Simulation summary

Crystal  Case  Functional  Remark  Result
thermal ALD of Ru on Ru(0001) from RuCp2, then O3, then H2  doses: 10 Pa for 2 s then 100 Pa for 10 s then 100 Pa for 10 s, with 5 s purges  a mean-field microkinetic model on optB88-vdW//rev-vdW-DF2 (worse than guessing on published processes)  this model missed its lab check; the model has no sink for the precursor's carbon, so any that stays limits growth; near this end, the cycles swing, perhaps falsely, and their mean is taken  bottom of the ALD process temperature window, scan of 50–400 °C 225 °C
thermal ALD of Mo on Mo(110) using sequential pulses of Mo(acac)3, O2 and NH3  doses: 10 Pa for 2 s then 100 Pa for 10 s then 100 Pa for 10 s, with 5 s purges, acac: acetylacetonate  a mean-field microkinetic model on RPBE//rev-vdW-DF2 (worse than guessing on published processes)  this model missed its lab check; the precursor already loosens a ligand as it lands; the model has no sink for the precursor's carbon, so any that stays limits growth; saturation is unsure, as dense layers rebuild the surface  bottom of the ALD process temperature window, scan of 50–400 °C 375 °C
(EtCp)Ir(CHD)/H2O2 thermal ALD process for Ir on Ir(111)  doses: 10 Pa for 2 s then 100 Pa for 10 s, with 5 s purges, chd: 1,3-cyclohexadiene  a mean-field microkinetic model on rev-vdW-DF2 (worse than guessing on published processes)  this model missed its lab check; the model has no sink for the precursor's carbon, so any that stays limits growth; rests on which adsorbates are assumed to crowd each other; the precursor may go on decomposing, so the real window may end far lower; the film may be impure  bottom of the ALD process temperature window, scan of 50–400 °C 275 °C
Rh-on-Rh(111) thermal ALD (Rh(C5H5)(C2H4)2 → NH3 → H2)  doses: 10 Pa for 2 s then 100 Pa for 10 s then 100 Pa for 10 s, with 5 s purges  a mean-field microkinetic model on optB88-vdW//rev-vdW-DF2 (worse than guessing on published processes)  this model missed its lab check; the model has no sink for the precursor's carbon, so any that stays limits growth  bottom of the ALD process temperature window, scan of 50–400 °C 325 °C
thermal ABC-type ALD of RhAl (A = RhF6, B = AlI3, C = H2) on Al/Rh-terminated RhAl(110)  doses: 10 Pa for 2 s then 100 Pa for 10 s then 100 Pa for 10 s, with 5 s purges  a mean-field microkinetic model on r2SCAN+rVV10//rev-vdW-DF2 (worse than guessing on published processes)  this model missed its lab check; saturation is unsure, as dense layers rebuild the surface; near this end, the outcome rests on a by-product's vapour pressure, which is very unsure  bottom of the ALD process temperature window, scan of 50–400 °C 250 °C
AB-type thermal ALD process (A = TiF4, B = SiH4) for TiSi2 on Si-terminated TiSi2(111) in the C54 structure  doses: 10 Pa for 2 s then 100 Pa for 10 s, with 5 s purges  a mean-field microkinetic model on r2SCAN+rVV10//rev-vdW-DF2 (worse than guessing on published processes)  this model missed its lab check; some by-products' volatility is assumed; saturation is unsure, as dense layers rebuild the surface; a dose's limit may be the assumed depth at some temperatures  bottom of the ALD process temperature window, scan of 50–400 °C 250 °C
thermal ALD of TaSi2 on Si-terminated TaSi2(10-12) from TaBr5, then Si3H8  doses: 10 Pa for 2 s then 100 Pa for 10 s, with 5 s purges  a mean-field microkinetic model on rev-vdW-DF2 (worse than guessing on published processes)  this model missed its lab check; some by-products' volatility is assumed; saturation is unsure, as dense layers rebuild the surface; a dose's limit may be the assumed depth at some temperatures  bottom of the ALD process temperature window, scan of 50–400 °C 200 °C; T_max of the ALD window (temperature scan from 50 to 400 °C) 400 °C